DFT results

Compound  Symmetry  Functional  Result
NaLiInBr3  P2_1/m, #11  r²SCAN+rVV10  hole effective mass m_h* at 2° from [100] 1.3 m_e; hole effective mass along the b axis 3.4 m_e; hole mass 2° off the ab-plane normal 18 m_e
Ag2NCl3  C2/m, #12  r²SCAN+rVV10  hole effective mass along the b axis 0.73 m_e; hole mass 6° off the ab-plane normal 4.2 m_e; hole effective mass m_h* at 6° from [100] 22 m_e
RbCaCl3  I4/mcm, #140  r²SCAN+rVV10  basal-plane hole effective mass 4.5 m_e; hole eff. mass (c direction) 2.1 m_e
CoH2Br2  C2/m  r²SCAN+U+rVV10  effective hole mass parallel to a 1.5 m_e; hole effective mass along the b axis 1.6 m_e
Cu3P4S3I3  Pnma, #62  r²SCAN+rVV10  effective hole mass parallel to a 0.87 m_e; hole effective mass along the b axis 1.3 m_e; hole eff. mass (c direction) 1.6 m_e
Cs3PrPm2S6  C2/m, #12  r²SCAN+rVV10  hole effective mass along the b axis 0.77 m_e; effective hole mass parallel to a 0.79 m_e; out-of-plane hole effective mass (⊥ ab) 4.1 m_e
K2GeSe3  P-1, #2  r²SCAN+rVV10  hole effective mass m_h* at 22° from [100] 1.2 m_e; hole effective mass m_h* at 13° to the [1−11] axis 4.2 m_e; hole effective mass m_h* at 19° to the [1−1−1] axis 10 m_e
CdSn2Br6  R-3m, #166  r²SCAN+rVV10  basal-plane hole effective mass 3.7 m_e; hole eff. mass (c direction) 3.5 m_e
Rb4Ac3BiS8  R-3m  r²SCAN+rVV10  basal-plane hole effective mass 1.4 m_e; hole eff. mass (c direction) 20 m_e
K2NiSnO4  C2, #5  r²SCAN+U  hole mass 2° off the ab-plane normal 1.3 m_e; hole effective mass m_h* at 2° from [100] 5.7 m_e; hole effective mass along the b axis 7.7 m_e
C2H8I3NSn  Pna21  r²SCAN+rVV10  effective hole mass parallel to a 0.79 m_e; hole eff. mass (c direction) 2.1 m_e; hole effective mass along the b axis 3.6 m_e
Ac3FeGa2O9  P-3m1  r²SCAN+U  basal-plane hole effective mass 0.99 m_e; hole eff. mass (c direction) 1.2 m_e
CaSO4  Pmn2_1, #31  DFT (r2SCAN)  hole effective mass along the b axis 1.6 m_e; effective hole mass parallel to a 6.9 m_e; hole eff. mass (c direction) 12 m_e
Rb2NaAsBr6  P2_1/c, #14  r²SCAN+rVV10  out-of-plane hole effective mass (⊥ ab) 2.2 m_e; hole effective mass along the b axis 5.3 m_e; effective hole mass parallel to a 6.4 m_e
La2Hf2O5Se2  I4/mmm, #139  DFT (r2SCAN)  basal-plane hole effective mass 0.47 m_e
Cs2CaMgBi2  P-4m2, #115  r²SCAN+rVV10  basal-plane hole effective mass 0.90 m_e; hole eff. mass (c direction) 3.4 m_e